formation of Ga(N(CH3)2)(C2H5)2 and SiH3CH2CH3 from Ga(C2H5)3 and SiH3N(CH3)2 by gas-phase ligand exchange by ωB97X-D3(BJ) -> Ga-C distance (reacting bond in the first reactant) 1.98 Å, Ga-C Mayer bond order (reacting bond in the first reactant) 1.01, Hirshfeld charge on the Ga in the first reactant 0.50 e, Si-N distance (reacting bond in the second reactant) 1.72 Å, Si-N Mayer bond order (reacting bond in the second reactant) 1.11, Hirshfeld charge on the Si in the second reactant 0.34 e
the gas-phase protolysis Ga(CH3)2Cl + HCl → Ga(CH3)Cl2 + CH4 by ωB97X-D3(BJ) -> Ga-C distance (reacting bond in the first reactant) 1.95 Å, Ga-C Mayer bond order (reacting bond in the first reactant) 1.07, Hirshfeld charge on the Ga in the first reactant 0.53 e, H-Cl distance (reacting bond in the second reactant) 1.28 Å, H-Cl Mayer bond order (reacting bond in the second reactant) 0.99